Crystal & Symmetry & System & Method & Remark & Result \\
\hline
germanium carbide (GeC) & P$\bar{6}$m2, no. 187 & - & r2SCAN meta-GGA & - & density of states within about 0.2 eV of the Fermi level 0.344 states/eV per atom; mean Fermi velocity 10.37 10⁵ m/s; energy relative to the R3m structure 1335 meV/atom \\
MoMn2Al5 & I4/mmm & -1.5% uniaxial strain along [100] & HSE06 hybrid DFT & - & density of states within about 0.2 eV of the Fermi level 0.299 states/eV per atom; spin polarisation near the Fermi level -17.41 %; largest spin moment on one atom 3.644 μB \\
Co$_3$Fe & P6$_3$/mmc, no. 194 & - & AM05 & - & density of states within about 0.2 eV of the Fermi level 1.198 states/eV per atom; spin polarisation near the Fermi level -71.69 %; largest spin moment on one atom 2.538 μB \\
RhCu4Al5 & C2/m & +4.5% biaxial strain in the (010) plane, other dimensions held & MS0 & - & density of states within about 0.2 eV of the Fermi level 0.298 states/eV per atom \\
WNi4 & I4/m & +1.2% uniaxial strain along [110] & r2SCAN meta-GGA & - & density of states within about 0.2 eV of the Fermi level 0.858 states/eV per atom; energy relative to the unstrained cell 1.073 meV/atom; uniaxial stress, positive in tension 2.762 GPa \\
Fe$_5$Ir$_4$ & I4/mmm, no. 139 & +3.6% [110]/[001] shear strain & HSE06 hybrid DFT & not the ground state & density of states within about 0.2 eV of the Fermi level 0.432 states/eV per atom; spin polarisation near the Fermi level 4.74 %; largest spin moment on one atom 3.253 μB \\
Cu$_2$HgS$_2$SnTe$_2$ & C2, no. 5 & - & OFR2 & - & density of states within about 0.2 eV of the Fermi level 0.049 states/eV per atom \\
Al$_2$Cd$_4$Sr$_3$ & C2/m, no. 12 & - & HSE06 hybrid DFT & - & density of states within about 0.2 eV of the Fermi level 0.402 states/eV per atom \\
Zr4NbN5 & R-3m & - & WC & - & density of states within about 0.2 eV of the Fermi level 0.334 states/eV per atom \\
Au$_3$Co$_3$Sn$_2$ & P$\bar{4}$m2, no. 115 & - & BEEF-vdW & doubtful & density of states within about 0.2 eV of the Fermi level 0.747 states/eV per atom; spin polarisation near the Fermi level -1.30 %; largest spin moment on one atom 1.103 μB \\
Ga$_6$YZn$_2$ & P6/mmm, no. 191 & same cell size and shape as YAl$_2$Ga$_6$ & TM & - & density of states within about 0.2 eV of the Fermi level 0.426 states/eV per atom \\
Pd7Al & I4/mmm & +1.6% biaxial strain in the (001) plane, other dimensions held & SCAN+rVV10 & - & density of states within about 0.2 eV of the Fermi level 1.101 states/eV per atom \\